| Compound | Space group | System | Theory | Remark | Work function [eV] | experimental value |
|---|---|---|---|---|---|---|
| Mn2CoFe(110) slab | F-43m, #216 | t_film = 4.0 Å | DFT-PBE | - | 4.4 | - |
| NbSe2 | - | sheet, -0.75% in-plane biaxial strain | DFT (LDA) | - | 5.7 | - |
| Cd2Au3(001) slab | C2/m, #12 | t_film = 9.5 Å | DFT-PBEsol | - | 4.5 | - |
| IrO2(100) slab | P4_2/mnm, #136 | t_film = 9.1 Å | DFT (LDA) | - | 6.2 | - |
| TiIrSi2 | Pmn21 | (100) surface, 7.8 Å film | DFT (r2SCAN) | - | 4.8 | - |
| GaAuS2 | R3m, #160 | sheet, 1-layer slab | PBE+D3(BJ) | doubtful | 4.2 | - |
| NiPtSe2 | R3m, #160 | sheet, 2 monolayers | PBE+D3(BJ) | doubtful | 5.0 | - |
| ZrPtGe2 | Pmn21 | (100) surface, 6.1 Å film | DFT-PBEsol | - | 4.4 | - |
| dhcp Al(0001) slab | - | t_film = 7.1 Å | DFT-PBEsol | - | 3.9 | Al (phase not stated): work function = 4.28 eV (polycrystal or average over low-index faces) |
| Pt3Ti | - | (111) film, ≈9 Å thick, Pt → Pd substitution at the outermost Pt sites | DFT-PBEsol | - | 5.1 | - |
| AgCoAl | I4mm | (100) surface, 7.2 Å film | DFT-PBEsol | - | 4.1 | - |
| WTaSi4 | - | (010) film, ~8 Å thick ({001} of the parent tetragonal lattice), outermost Si replaced by As | DFT-PBE | - | 4.7 | - |
| YB4(100) slab | P4/mbm, #127 | t_film = 14.0 Å | DFT (LDA) | - | 4.0 | YB4 (phase not stated): work function = 3.45 eV (1890 K, effective work function, approximate, thermionic emission) |
| In3AsSb2 | P-3m1 | (11-20) surface, 4.1 Å film | PBEsol+D3(BJ) | - | 4.1 | - |
| BiSbTe3 | - | neutral Te-on-Bi antisite in a sheet, 20-atom simulation cell | PW91 | doubtful | 4.7 | - |
| Mo3CrC2N2(11-20) slab | P-6m2, #187 | t_film = 7.1 Å | DFT (r2SCAN) | doubtful | 4.0 | - |
| GaCu2Sr(11-20) slab | R-3m, #166 | t_film = 6.4 Å | PBE+D3(BJ) | - | 3.4 | - |
| WTaS4 | - | sheet | DFT-PBE | - | 5.9 | - |
| 3R-NbS2 | R3m | sheet, 2 layers | DFT (LDA) | - | 6.4 | - |
| Fe3Ni2 | Fmmm | (010) surface, 3.8 Å film | DFT-PBEsol | - | 4.8 | - |
| WMo2Si6 | C222 | (001) surface, 19.7 Å film | PW91 | - | 4.2 | - |
| AgTi2(001) slab | I4/mmm, #139 | t_film = 6.0 Å | DFT-PBE | - | 4.0 | - |
| Al2NiRu(110) slab | P4/mmm, #123 | t_film = 8.4 Å | DFT (LDA) | - | 4.9 | - |
| 1T-PtSSe | - | sheet, 5 monolayers | PBE+D3(BJ) | doubtful | 5.6 | - |